## amorphous In-Ga-Zn oxide (In:Ga:Zn = 1:4:1), Ga atom (neighbours O at 1.90, 1.90, 1.90 and 2.14 Å; H at 1.68 Å; nearest metal Zn at 2.85 Å; 1.68 Å from the defect) at interstitial H (charge -1; as H on metal; nearest metals Ga at 1.7 Å, Zn at 1.9 Å, Zn at 2.6 Å, Ga at 3.1 Å and Ga at 3.3 Å)
LAK on r2SCAN geometries results
remark: such values missed their lab check; a learned potential made the glass; usually not the lowest form at this charge
⁷¹Ga C_Q: 18.2 MHz
EFG asymmetry parameter η: 0.81

## a-InGaZnO (In:Ga:Zn = 1:3:6), Ga atom (bonded to 4 O; 3.55 Å from the defect) at an O vacancy (charge 0; the missing O was bonded to 2 Ga and 1 Zn; nearest metals Ga at 1.5 Å, Ga at 1.6 Å, Zn at 2.4 Å, Ga at 3.3 Å and Zn at 3.5 Å)
LAK on r2SCAN geometries results
remark: such values missed their lab check; a learned potential made the glass
⁷¹Ga C_Q: 17.6 MHz

## a-InGaZnO (In:Ga:Zn = 2:3:1), Ga atom (bonded to 4 O; 3.90 Å from the defect) at interstitial H (charge -1; as H on metal; nearest metals Ga at 1.7 Å, Zn at 1.8 Å, Ga at 2.7 Å, Ga at 3.1 Å and In at 3.2 Å)
LAK on r2SCAN geometries results
remark: such values missed their lab check; a learned potential made the glass; usually not the lowest form at this charge
⁷¹Ga C_Q: -8.9 MHz

## a-In-Ga-O (cation ratio In:Ga = 1:5), Ga atom (bonded to 5 O; 3.07 Å from the defect) at interstitial H (charge -1; as a hydroxyl; nearest metals Ga at 2.2 Å, In at 2.6 Å, Ga at 2.8 Å, Ga at 2.8 Å and Ga at 3.1 Å)
HSE06 on r2SCAN geometries results
remark: such values missed their lab check; a learned potential made the glass; metals trap two of the electrons, and in HSE06 such forms are almost never as stable as charge +1; includes a lasting rearrangement of the glass
⁷¹Ga C_Q: 14.7 MHz

## amorphous Ga2O3, Ga atom (bonded to 4 O; to 5 O without the defect; 2.20 Å from the defect) at an O vacancy holding two H (charge +2; as one H on metal and a hydroxyl; the missing O was bonded to 3 Ga; nearest metals Ga at 1.8 Å, Ga at 1.8 Å, Ga at 2.3 Å, Ga at 2.9 Å and Ga at 3.3 Å)
HSE06 on r2SCAN geometries results
remark: such values missed their lab check; a learned potential made the glass
⁷¹Ga C_Q: 15.0 MHz

## a-Ga-Zn-O (cation ratio Ga:Zn = 2:1), Ga atom (bonded to 4 O; 3.23 Å from the defect) at an O vacancy with one H 3.6 Å away (charge -1; as H on metal; the missing O was bonded to 2 Ga and 1 Zn; the metals nearest to the vacant site are Ga at 1.5 Å, Ga at 1.6 Å, Zn at 2.1 Å, Ga at 3.2 Å and Ga at 3.2 Å)
LAK on r2SCAN geometries results
remark: such values missed their lab check; a learned potential made the glass; metals trap two of the electrons; includes a lasting rearrangement of the glass
⁷¹Ga C_Q: 16.7 MHz

## a-Ga-Zn-O (cation ratio Ga:Zn = 5:1), Ga atom (neighbours O at 1.91, 1.95, 1.97, 1.97, 1.99 and 2.32 Å; nearest metal Ga at 2.80 Å; 2.36 Å from the defect) at interstitial H (charge +1; as a hydroxyl; nearest metals Ga at 2.3 Å, Ga at 2.4 Å, Ga at 2.7 Å, Ga at 2.9 Å and Ga at 3.1 Å)
LAK on r2SCAN geometries results
remark: such values missed their lab check; a learned potential made the glass
⁷¹Ga C_Q: 11.2 MHz
EFG asymmetry parameter η: 0.04

## amorphous In-Ga oxide (In:Ga = 1:1), Ga atom (bonded to 4 O at 1.82 to 1.84 Å), defect-free, quenched sample 6
r²SCAN results
remark: such values missed their lab check; a learned potential made the glass
⁷¹Ga C_Q: 11.2 MHz
EFG asymmetry parameter η: 0.59

## a-In-Ga-O (cation ratio In:Ga = 1:2), Ga atom (bonded to 5 O; 3.42 Å from the defect) at interstitial H (charge -1; as H on metal; nearest metals Ga at 1.7 Å, Ga at 1.9 Å, In at 3.3 Å, Ga at 3.4 Å and Ga at 3.4 Å)
r²SCAN results
remark: such values missed their lab check; a learned potential made the glass; usually not the lowest form at this charge
⁷¹Ga C_Q: -24.9 MHz
EFG asymmetry parameter η: 0.27

## a-InGaZnO (In:Ga:Zn = 10:1:1), Ga atom (bonded to 4 O; 3.32 Å from the defect) at interstitial H (charge -1; as H on metal; nearest metals In at 1.8 Å, Zn at 2.7 Å, In at 2.9 Å, In at 3.3 Å and Ga at 3.3 Å)
r²SCAN results
remark: such values missed their lab check; a learned potential made the glass; the structure isn't a minimum in HSE06; usually not the lowest form at this charge
⁷¹Ga C_Q: 12.9 MHz
EFG asymmetry parameter η: 0.19

## amorphous In-Ga-Zn oxide (In:Ga:Zn = 1:2:1), Ga atom (bonded to 4 O at 1.81 to 1.87 Å) (the higher in coupling of 2 such), defect-free, quenched sample 6
HSE06 on r2SCAN geometries results
remark: such values missed their lab check; a learned potential made the glass
⁷¹Ga C_Q: 16.3 MHz

## a-Ga-Zn-O (cation ratio Ga:Zn = 1:1), Ga atom (bonded to 4 O; 3.65 Å from the defect) at an O vacancy holding one H (charge +1; as H on metal; the missing O was bonded to 2 Ga and 1 Zn; nearest metals Ga at 1.8 Å, Zn at 2.0 Å, Ga at 2.8 Å, Ga at 3.5 Å and Ga at 3.6 Å)
HSE06 on r2SCAN geometries results
remark: such values missed their lab check; a learned potential made the glass
⁷¹Ga C_Q: -16.9 MHz